[DFT (LDA)] zinc blende Ga₀.₇₅Sc₀.₂₅N doped with 8.33% La on the cation sites, cell and ions relaxed to zero stress, single Ga₃₂Sc₁₂La₄N₄₈ SQS cell (remark: not checked against measurements): energy relative to the wurtzite phase = 57.2 meV per formula unit
[DFT (LDA)] Gd-doped layered hexagonal Al₀.₆₇Sc₀.₃₃N (2.08% of cation sites, layers held flat), cell and ions relaxed to zero stress, single Al₃₁Sc₁₆GdN₄₈ SQS cell (remark: not checked against measurements): energy relative to the wurtzite phase = 39.7 meV per formula unit